- Si(111) surface with each topmost Si atom capped by a single OH, etch step (*Si)3Si(OH) + HBr(g) → (*Si)3SiBr + H2O(g) (HBr replacing OH), cell area 1.15 nm²: HSE06-D3(BJ)//r2SCAN+rVV10 with a ωB97M-V cluster correction (remark: not checked against measurements; a proton is already shared or passed in the adsorbed state) reactant adsorption energy (negative if bound) -0.54 eV
- monoclinic HfO2 [No. 14], N_{i}–Ta_{Hf}, charge +1, spin 1/2, about C1 symmetry, nucleus: O with 1 Ta at 2.00 Å and 2 Hf at 2.09 to 2.14 Å, 2.93 Å from the atom with the most spin: HSE06 (remark: this charge is never the stable one) isotropic part of the ¹⁷O hyperfine tensor -4.47 MHz, anisotropic part b of the ¹⁷O hyperfine interaction (A∥ = a_iso + 2b) -2.94 MHz, integrated spin magnetization in the atom's Voronoi volume 0.013 electrons, s contribution to the site's PAW-sphere spin magnetisation 0.001 electrons, PAW-sphere p spin population of the atom 0.012 electrons
- alpha-Al2O3, Zn_{Al}–Si_{Al}, charge +1, spin 1/2, about C1 symmetry, nucleus: Si with 6 O at 1.73 to 1.88 Å, part of the defect, 3.23 Å from the atom with the most spin: DD-PBE0 on HSE06 geometries integrated spin magnetization in the atom's Voronoi volume 0.000 electrons
- an extra Ni atom in amorphous HfSiO4, charge 0, mean over cells' lowest sites: r2SCAN+rVV10 on r2SCAN geometries (remark: not checked against measurements; a learned potential made the glass) dissolution energy relative to bulk Ni 1.74 eV, solution energy (atomic Ni reference) -3.11 eV
- near-interface oxygen vacancy in a-HfO2/a-SiO2, structural model 2, 1.2 Å into the amorphous SiO2 from interface 1, total charge 0, reaction: Si-Si + H2 → Si-H + H-Si: r²SCAN (remark: one path at one site in one model; an end point may not be fully relaxed; may include a change elsewhere in the stack; the products have a lower arrangement; only H's modes are counted; not checked against measurements) zero-point energy correction to the forward activation energy, with hydrogen 0.083 eV, zero-point correction to the forward migration or reaction barrier for ²H 0.059 eV, ΔZPE of the reverse barrier with hydrogen -0.101 eV, zero-point energy correction to the reverse barrier for deuterium -0.071 eV, ΔZPE of reaction for H 0.184 eV, ZPE(final state) − ZPE(initial state), D isotope 0.130 eV
- the reaction CoCl2* → CoCl* + Cl* on Al/Co-terminated CoAl(110) precovered with 17.6 Co per nm², 0.91 nm² cell: harmonic transition-state theory on optB88-vdW//rev-vdW-DF2 (remark: the same calculation in rev-vdW-DF2 missed its lab check on clean surfaces' barriers; it may split as it lands; the barrier may be too high, as the path starts above the reactants' lowest state) log10 of the forward rate coefficient in s⁻¹ at 200 °C 9.0, log10 of the forward rate coefficient in s⁻¹ at 300 °C 9.7, log10 of the forward rate coefficient in s⁻¹ at 400 °C 10.1
- CH2CNH* → CHCNH* + H* on Pt(111): rev-vdW-DF2 (remark: this method missed its lab check) E_a from the adsorbed reactant 0.79 eV, transition-state energy referenced to the vapour-phase reactant -1.24 eV
- amorphous Ga-Zn oxide (Ga:Zn = 5:1), Ga atom (bonded to 5 O; 3.83 Å from the defect) at an O vacancy holding two H (charge 0; as two H on metals; the missing O was bonded to 3 Ga; nearest metals Ga at 1.8 Å, Ga at 2.1 Å, Ga at 2.2 Å, Ga at 3.1 Å and Zn at 3.4 Å): r²SCAN (remark: not checked against measurements; a learned potential made the glass; with the core hole its sign may differ) initial-state Ga 1s core-level binding energy shift relative to the Ga average in the defect-free film -0.11 eV, change in the atom's initial-state Ga 1s binding energy on introducing the defect 0.02 eV
- substitutional N on an O site near the amorphous Al2O3/amorphous InGa3Zn2O8 interface, distance from interface 1 into the amorphous InGa3Zn2O8: 6.3 Å: r²SCAN (remark: one site in one model; one charge is only metastable; the glass itself may hold the carrier; includes a wider rearrangement of the stack; an unsure charge correction; the same calculation in HSE06 missed its lab check) (+4/+3) charge transition level above the a-InGa3Zn2O8 VBM 2.24 eV, (+4/-1) charge transition level above the a-InGa3Zn2O8 VBM 1.84 eV
- Si2CN4 [No. 41], point defect Gd_{C}: DD-RSH-CAM (remark: this method missed its lab check; 4f levels left out) ε(3+/+) − E_v 2.31 eV, E_c − ε(3+/+) 5.15 eV, ε(+/0) − E_v 2.99 eV, E_c − ε(+/0) 4.46 eV, ε(0/-) − E_v 3.71 eV, E_c − ε(0/-) 3.75 eV
- Zr-substituted In2O3 (Ia-3, 1.56% of In atoms replaced, dopant density 4.8×10²⁰ cm⁻³), periodic neutral impurity centers of point group 2, first coordination shell of 6 O, pristine r2SCAN lattice vectors, non-SOC calculation: TASK on r2SCAN geometries (remark: the same calculation in HSE06 missed its lab check; another form is close in energy, and other methods may prefer it) Burstein–Moss shift of the undoped host at the same electron concentration in the rigid-band approximation 0.768 eV, electron effective mass from the plasma frequency (undoped host, rigid bands, same n) 0.345 mₑ, unscreened ħω_p (undoped host, rigid bands, same electron concentration) 1.38 eV
- amorphous mixed oxide of indium, gallium and zinc in the atomic proportions 1:1:4, O atom (bonded to 4 Zn; 3.18 Å from the defect) at interstitial H (charge -1; as a hydroxyl; nearest metals Zn at 2.3 Å, Zn at 2.7 Å, Zn at 2.7 Å, Ga at 2.8 Å and In at 2.8 Å): r²SCAN (remark: not checked against measurements; a learned potential made the glass; metals trap two of the electrons, and in HSE06 such forms are almost never as stable as charge +1; includes a lasting rearrangement of the glass; without the cell's charged background, about 0.2 eV higher per unit of positive charge; with the core hole its sign may differ) initial-state O 1s core-level binding energy shift relative to the O average in the defect-free film 0.26 eV, change in the atom's initial-state O 1s binding energy on introducing the defect 0.05 eV